First-principles data

DFT-PBEsol predicts that a film, in (010) orientation, of AlCu (about 8 Å thick (on the ordered crystal's own axes), with Sn for the outermost Al) has a work function of 4.12 eV.
DFT (r2SCAN) gives the (10-10) facet of trigonal FeCo3Pd2 (P-3m1, trigonal) (9.1 Å film) a work function of 4.64 eV.
DFT (r2SCAN) predicts that the (110) surface of Co2Ni2GeSi3 (Fmm2) (11.0 Å film) (remark: doubtful) has a work function of 4.87 eV.
hybrid DFT (HSE06) predicts that the (110) facet of tetragonal Y5Au4Al (P4/mmm, tetragonal) (5.0 Å film) has a work function of 3.34 eV.
hybrid DFT (HSE06) predicts that the (110) facet of tetragonal PtPd4 (I4/m, tetragonal) (8.7 Å film) has a work function of 4.97 eV.
Experimentally, the (111) surface of Ni (Fm-3m) has a work function of 5.2 eV ((111) face). DFT-PBEsol predicts that the (111) facet of cubic Ni (Fm-3m, cubic) (10.0 Å film) has a work function of 5.21 eV.
DFT (r2SCAN) predicts that the (10-10) facet of rhombohedral BaLaTe2 (R-3m, rhombohedral) (6.7 Å film) has a work function of 2.98 eV.
DFT (r2SCAN) predicts that a film, in (001) orientation, of ScNbGe (about 7 Å thick (on the ordered crystal's own axes), with As for the outermost Sc) (remark: doubtful) has a work function of 4.44 eV.
DFT (LDA) gives substitutional bismuth on the platinum site (Bi_{Pt}) (next to 3 Se and 3 Te) in a sheet of Pt3Se4Te2 (1 in 9) (remark: doubtful) a work function of 4.95 eV.
HISS gives the (100) facet of orthorhombic ScAgGa (Immm, orthorhombic) (4.5 Å film) a work function of 4.11 eV.
WC predicts that the (100) facet of tetragonal VGe2 (I4/mmm, tetragonal) (8.1 Å film) has a work function of 4.33 eV.
hybrid DFT (HSE06) predicts that the (100) facet of monoclinic Mn2Ni4Zn3 (C2/m, monoclinic) (11.2 Å film) has a work function of 3.83 eV.